DFT results

Mg2SnSiN4 (I-42m), -1.5% uniaxial strain along [100]
functional: DFT-PBEsol
lowest zone-center optical phonon frequency (negative if imaginary): 198.5 cm-1
mean electronic dielectric constant ε$_{∞}$: 5.424
polarization-averaged long-wavelength refractive index: 2.329

Ni$_{2}$IrNb$_{3}$ (P4/mmm), on the lattice of Nb3IrPt2
functional: DFT-HSE06
lowest zone-center optical phonon frequency (negative if imaginary): 64.71 cm-1

Y$_{2}$NBi (P4/nmm)
functional: PET-MAD-S 1.6 (machine-learned potential)
lowest zone-center optical phonon frequency (negative if imaginary): 50.57 cm-1

SrKSb (F$\bar{4}$3m)
functional: DFT-PBEsol
lowest zone-center optical phonon frequency (negative if imaginary): 105.4 cm-1
average lattice thermal conductivity at 300 K: 2.983 W m⁻¹ K⁻¹
mean κ$_{lat}$ of the monoisotopic crystal at T = 300 K: 2.997 W m⁻¹ K⁻¹

Ti2AlSiGe (Imm2), on the lattice of Hf2AlSiGe
functional: DFT-HSE06
lowest zone-center optical phonon frequency (negative if imaginary): 66.64 cm-1

Cu$_{2}$MgGeSe$_{4}$ (I$\bar{4}$2m), -3% uniaxial strain along [001]
functional: DFT-r2SCAN
lowest zone-center optical phonon frequency (negative if imaginary): 58.30 cm-1

InTe-II, +4.5% shear strain between [001] and [110]
functional: DFT-r2SCAN
lowest zone-center optical phonon frequency (negative if imaginary): 78.49 cm-1

W3MoS2Se6 (P3m1), -0.75% biaxial strain in the (0001) plane
functional: rVV10
lowest zone-center optical phonon frequency (negative if imaginary): 15.59 cm-1

ordered PbS$_{0.8}$Te$_{0.2}$ (P3m1)
functional: MACE-MPA-0 (machine-learned potential)
lowest zone-center optical phonon frequency (negative if imaginary): 11.04 cm-1

ZnPt$_{2}$ScLa (I$\bar{4}$m2)
functional: DFT-PBEsol
lowest zone-center optical phonon frequency (negative if imaginary): 71.69 cm-1
phonon contribution to the basal-plane electrical resistivity at 300 K: 48.67 μΩ·cm
ρ$_{ph}$(300 K) along c: 63.73 μΩ·cm
dimensionless electron–phonon coupling λ$_{el}$-ph: 0.616
electron mean free path λ (300 K): 3.137 nm

ScLi$_{2}$RbSb$_{2}$ (P$\bar{3}$m1)
functional: DFT (LDA)
lowest zone-center optical phonon frequency (negative if imaginary): 67.97 cm-1

Cu2Ga (P-3m1)
functional: PET-OMAD-S (machine-learned potential)
lowest zone-center optical phonon frequency (negative if imaginary): 68.52 cm-1